MACE-MPA-0 (machine-learned potential) gives Ni$_{4}$PtFe$_{5}$ [Pmmm, No. 47] a bulk modulus K of 184 GPa. hybrid DFT (HSE06) predicts that an alpha-SnS(010) slab (4.0 Å film) has a calculated energy gap of 1.86 eV. As measured, bulk SnS (Pnma) has a band gap of 1.08 eV (300 K, optical absorption). rev-vdW-DF2 gives a sheet of WSSe [Imm2] (2 layers) a conduction band minimum below the vacuum level of 3.93 eV. PET-OMAD-S (machine-learned potential) gives Ta2AsP [Pc] an E$_{mix}$ (ref. TaAs and TaP, both I41md) of 16.64 meV atom⁻¹. LAK predicts that a neutral Ag monovacancy (next to 8 Ag and 5 Cu) in AlCu$_{2}$Ag$_{2}$ [I4mm, No. 107] (25-atom cell, from the pure elements) (remark: doubtful: it includes the strain energy of another functional's geometry) has a formation enthalpy of 0.38 eV. DFT (r2SCAN) gives AlGa$_{2}$Sb$_{3}$ [P3m1, No. 156] a mean atomic volume of 29.1 Å³ per atom. DFT-LDA gives a substitutional vanadium impurity at the Ti site in ordered Hf$_{0.5}$Ti$_{0.5}$S$_{2}$ [P3m1, No. 156] (1 in 4) (remark: doubtful: it includes the strain energy of another functional's geometry) an energy of substitution of 1.76 eV. DFT-LDA predicts that an ordered K$_{0.8}$Na$_{0.2}$Cl(010) slab [Immm, No. 71] (9.2 Å film) has an ionisation energy of 6.46 eV. rev-vdW-DF2 gives SnSb2S2Te2 [R3m] a length of lattice vector a of 4.161 angstrom and a cell parameter along the c axis of 39.23 angstrom. DFT (r2SCAN) gives ordered Ta$_{0.5}$Nb$_{0.5}$As$_{0.25}$P$_{0.75}$ [C2, No. 5] a length of lattice vector a of 4.754 angstrom, a b-axis length of 11.50 angstrom, a cell parameter along the c axis of 4.753 angstrom and a β (conventional cell) of 90.57 degrees. vdW-DF predicts that the neutral S self-interstitial in Cr$_{2}$FeS$_{4}$ [Fd$\bar{3}$m, No. 227] (28-atom cell) has a DOS within ~0.4 eV of E$_{F}$ of 0.560 states/eV per atom, a spin polarization near the Fermi level of 47.23 %, a total spin moment per cell of 8.164 μB and a highest spin magnetic moment among all atomic sites of 2.854 μB. DFT (PBEsol) predicts that a substitutional W impurity at the Nb site in ordered K$_{0.5}$Na$_{0.5}$Ta$_{0.5}$Nb$_{0.5}$O$_{3}$ [F$\bar{4}$3m, No. 216] (1 in 4) has a length of lattice vector a of 7.920 angstrom, an avg. dopant–NN distance (6 neighbors) of 1.939 angstrom and a relative change in volume per atom of -0.562 %.